DFT results

DFT (r2SCAN) predicts that trigonal Zn2SrBaSiGe in P3m1 (remark: doubtful) has a resistivity from phonons at 300 K (in the basal plane) of 53.50 μΩ cm, a resistivity from phonons at 300 K (along c) of 258.9 μΩ cm, an electron-phonon coupling constant λ of 0.199 and an electrons' mean free path at 300 K of 9.617 nm.
DFT (r2SCAN) gives trigonal In3AgLa2 in P3m1 a volume of 27.9 Å³ per atom.